Crystal, Space group, Case, Theory, Calculated band gap E_g [eV]
ordered NaTaSe1.5S0.5, P3m1, -1% biaxial strain in the (0001) plane, r2SCAN, 0.71